With r2SCAN meta-GGA, we obtain for the (100) surface of Li2Au4In3 (C2/m) a WF of 3.87 eV. With r2SCAN meta-GGA, we obtain for the (10-17) rhombohedral Co3Ru4 surface (#166) a WF of 4.74 eV. With r2SCAN+rVV10, we obtain for the (11-20) hexagonal BaCu2Zn3 surface (#191) a WF of 3.29 eV. Calculations on the (103) tetragonal ZrCuSiAs surface (#129) with r2SCAN meta-GGA yield a WF of 4.25 eV. Calculations on the (0001) rhombohedral ScSnO2 surface (#166) with r2SCAN+rVV10 yield a WF of 3.07 eV. With r2SCAN+rVV10, we obtain for the (100) surface of Hg3InI4 (Cmcm) a WF of 4.99 eV. With DFT (PBEsol), we obtain for the (201) tetragonal Ti3Ge2 surface (#127) a WF of 4.43 eV. With r2SCAN meta-GGA, we obtain for the (111) orthorhombic PmIrSi2 surface (#63) a WF of 4.18 eV. With RPBE, we obtain for the (110) facet of kravtsovite (PdAg2S) a WF of 4.09 eV. With r2SCAN+rVV10, we obtain for the (102) tetragonal Y2BiO2 surface (#139) a WF of 3.66 eV. With r2SCAN+rVV10, we obtain for the (103) surface of Y3InTe2 (Immm) a WF of 3.55 eV. With r2SCAN meta-GGA, we obtain for the (221) tetragonal TaRuPd2 surface (#123) a WF of 4.61 eV. With r2SCAN meta-GGA, we obtain for the (111) surface of Pd4AuCd3 (Pmmm) a WF of 4.46 eV. With r2SCAN meta-GGA, we obtain for the (510) monoclinic NbW4 surface (#12) a WF of 4.69 eV. With r2SCAN+rVV10, we obtain for the (10-10) facet of silver subfluoride (Ag2F) (#164) a WF of 5.07 eV. Calculations on the (01-1) triclinic Ni3Pt2 surface (#2) with r2SCAN meta-GGA yield a WF of 5.03 eV. Calculations on the (24-1) surface of Pd4B (C2/c) with RPBE yield a WF of 4.77 eV. With r2SCAN meta-GGA, we obtain for the (11-26) rhombohedral CaCu3S3 surface (#148) a WF of 5.14 eV. Calculations on the (111) orthorhombic PdAu surface (#51) with r2SCAN meta-GGA yield a WF of 5.31 eV. With r2SCAN+rVV10, we obtain for the (001) tetragonal La4In2O surface (#139) a WF of 2.74 eV. With r2SCAN meta-GGA, we obtain for the (10-10) hexagonal Sc5Pb3 surface (#193) a WF of 4.40 eV. Calculations on the (001) triclinic Pd13B2 surface (#2) with r2SCAN meta-GGA yield a WF of 4.51 eV. With r2SCAN meta-GGA, we obtain for the (103) tetragonal Mn3FeGa4 surface (#123) a WF of 4.43 eV. With rVV10, we obtain for the (0001) surface of Th2GeI2 (R-3m) a WF of 3.92 eV. With r2SCAN meta-GGA, we obtain for the (112) surface of Ca2MnPt2 (Immm) a WF of 3.34 eV. Calculations on the (411) tetragonal Ta4VGe3 surface (#140) with r2SCAN meta-GGA yield a WF of 4.14 eV. Calculations on the (011) surface of In3SbTe2 (Immm) with RPBE yield a WF of 4.18 eV. Calculations on the (210) facet of cubic osmium monosilicide (OsSi) (#221) with DFT-LDA yield a WF of 5.04 eV. With r2SCAN meta-GGA, we obtain for the (211) tetragonal Ni4Al surface (#87) a WF of 4.36 eV. With r2SCAN+rVV10, we obtain for the (211) facet of tetragonal yttrium tetraboride (YB4) (#127) a WF of 4.35 eV. In the lab, YB4 (phase not stated) shows a work function of 3.2 eV (1530 to 1890 K, Richardson value, powder cathode on Ta after conditioning, thermionic emission). With DFT (PBEsol), we obtain for the (101) surface of La2SnSb (Cmcm) a WF of 3.52 eV. Calculations on the (111) surface of LiRhIn2 (Fm-3m) with r2SCAN meta-GGA yield a WF of 3.59 eV.